According to PBE+rVV10L, Al2InGaP3As (space group Cm) (remark: doubtful: it includes the strain energy of another functional's geometry) has an E_mix (ref. In3GaP3As and Al3GaP3As, both Cm) of 10.93 meV per atom.